We ran PET-OMat-S (machine-learned potential) on Pt16BiSb [C2/m] and found that its bulk elastic modulus is 205 GPa. When Pb2LaTaO6 [R-3] is calculated with HSE06 (remark: doubtful: two programs disagree under PBEsol), the average distance from the Pb site to its 3 nearest neighbors is 2.518 angstrom. When ScTi3N4 [P63/mmc] is calculated with LDA, the near-Fermi-level density of states (DOS, window half-width ≈ 0.4 eV) is 0.363 states/eV per atom. When Hf3TaN [Pm-3m] is calculated with WC, the volume per atom is 17.2 Å^3/atom. When Hf5TiRh8In2 [P2/m] (biaxially strained by +1.2% in the (100) plane) is calculated with PBEsol, the near-Fermi-level density of states (DOS, window half-width ≈ 0.4 eV) is 0.711 states/eV per atom, the energy relative to the unstrained structure is 3.734 meV per atom and the half-trace of the in-plane stress tensor (compression negative) is 3.005 GPa. When zinc telluride [P6_422] (at 2 GPa) is calculated with TPSSh, the calculated minimum direct band gap is 1.299 eV. In the lab, ZnTe (zincblende, F-43m) at ambient pressure shows a band gap of 2.3 eV. We ran PBEsol on Mg6LaSc [P4/mmm] and found that its E_f is -0.06 eV atom⁻¹. When Cd2Mg3Te5 [I-4m2] is calculated with r²SCAN, the E_f is -0.86 eV atom⁻¹. When CdZn4S2Se3 [Imm2] (biaxially strained by -3% in the (100) plane) is calculated with Stillinger-Weber (force field), the volume per atom is 21.8 Å^3/atom. When Al5PSb4 [R3m] (+1.5% biaxial strain in the (0001) plane) is calculated with r²SCAN, the CBM effective mass is 0.17 m₀. We ran r²SCAN on W2Mn4GeSi [P4/mmm] and found that its minimum optical phonon frequency ω_min at the Γ point (imaginary modes negative) is 124.8 cm⁻¹. When HgZnSe2 [Cm] (ordering with Cm symmetry, 54% of pairs unlike) is calculated with vdW-DF-cx (remark: doubtful: it includes the strain energy of another functional's geometry), the E_f is -0.41 eV atom⁻¹. When Y9Al3SO2 [P-3m1] (under uniaxial strain of +0.75% in the [0001] direction) is calculated with r²SCAN, the lattice parameter a is 6.845 angstrom, the c-axis lattice parameter is 8.466 angstrom, the density ρ is 4.569 g/cc, the average nearest-neighbor distance is 2.591 angstrom, the min. Al–1NN distance is 3.416 angstrom and the maximum distance from Al to its first-shell neighbors is 3.481 angstrom. When TiCuAu [P6/mmm] is calculated with r²SCAN, the lattice parameter a is 4.502 angstrom, the c-axis lattice parameter is 10.43 angstrom, the density ρ is 11.18 g/cc and the average nearest-neighbor distance is 2.522 angstrom. We ran SevenNet-0 (machine-learned potential) on Cu4Ag5 [I4/mmm] and found that its modulus of rigidity (Hill average) is 24.68 GPa, its isotropic Young's modulus in the Voigt–Reuss–Hill (VRH) scheme is 68.53 GPa, its elastic stiffness c11 is 140.1 GPa, its elastic stiffness c12 is 72.13 GPa, its elastic stiffness c13 is 93.15 GPa and its elastic stiffness c33 is 125.7 GPa. We ran r²SCAN on In5Ga2As7 [R3m] and found that its modulus of rigidity (Hill average) is 31.10 GPa, its isotropic Young's modulus in the Voigt–Reuss–Hill (VRH) scheme is 79.50 GPa, its elastic stiffness c11 is 105.5 GPa, its elastic stiffness c12 is 38.77 GPa, its elastic stiffness c13 is 32.90 GPa and its elastic stiffness c33 is 117.5 GPa.